{"compound": "zinc-blende InP", "space_group": "F-43m", "system": "As on In's site, charge +1, spin 1/2, about Td symmetry, nucleus: In with 4 P at 2.55 to 2.56 Å, 4.93 Å from the atom with the most spin, mean of 6 alike", "method": "r²SCAN on HSE06 geometries", "Voronoi spin population of the atom [electrons]": 0.000}
{"compound": "oxygen vacancy complexed with NH in the vicinity of the SiO₂/InGaZnO₄ interface (both amorphous, model 2)", "system": "6.6 Å from interface 1 on the amorphous InGaZnO₄ side", "method": "HISS", "remark": "one site in one model; a nearby site is lower; a lower state of another sort isn't counted; a lower structure may be missing; the passivant doesn't stay bonded at the defect; its depth differs with its charge; not checked against measurements", "binding energy (positive if bound) relative to a free NH radical, charge +2 before and after [eV]": 2.49, "NH binding energy referenced to the free radical (E_F at the valence band edge E_V of amorphous InGaZnO₄, positive if favorable) [eV]": 2.49}